DFT results

According to r²SCAN, tetragonal Nb₅S₄ [I4/m] has a density of states at the Fermi level of 0.53 per eV per atom.
According to r2SCAN+rVV10, orthorhombic Ba₅Cd₂Sb₅F [Cmcm] has an incompressibility of 38 GPa.